DFT (r2SCAN) gives Ca2LaAlO (space group P4/mmm) an average Bader volume per Ca atom of 15.1 Å³, an average Bader volume per La atom of 25.9 Å³, an average Bader volume per Al atom of 47.0 Å³ and an average Bader volume per O atom of 15.0 Å³.

DFT (r2SCAN) predicts that In15Bi (space group No. 187) has an average Bader volume per In atom of 26.6 Å³ and an average Bader volume per Bi atom of 31.8 Å³.

DFT (r2SCAN) predicts that PtGeTe (space group No. 31) has an average Bader volume per Pt atom of 21.9 Å³, an average Bader volume per Ge atom of 17.0 Å³ and an average Bader volume per Te atom of 26.0 Å³.

DFT (r2SCAN) gives Y2Zn2GeSi (space group Pmmn) an average Bader volume per Y atom of 16.4 Å³, an average Bader volume per Zn atom of 18.6 Å³, an average Bader volume per Ge atom of 25.4 Å³ and an average Bader volume per Si atom of 23.9 Å³.

DFT (r2SCAN) gives CaZnSnAs2 (space group No. 36) an average Bader volume per Ca atom of 14.7 Å³, an average Bader volume per Zn atom of 15.6 Å³, an average Bader volume per Sn atom of 29.4 Å³ and an average Bader volume per As atom of 31.9 Å³.

r2SCAN+rVV10 gives Cs2CaYbAs2 (space group P-4m2) an average Bader volume per Cs atom of 41.7 Å³, an average Bader volume per Ca atom of 15.5 Å³, an average Bader volume per Yb atom of 20.2 Å³ and an average Bader volume per As atom of 48.1 Å³.

r2SCAN+rVV10 gives Ba2PdPH (space group P21/m) an average Bader volume per Ba atom of 29.0 Å³, an average Bader volume per Pd atom of 22.7 Å³, an average Bader volume per P atom of 32.8 Å³ and an average Bader volume per H atom of 11.4 Å³.

DFT (r2SCAN) gives FeCo7Ir2 (space group P-1) an average Bader volume per Fe atom of 10.5 Å³, an average Bader volume per Co atom of 10.7 Å³ and an average Bader volume per Ir atom of 16.8 Å³.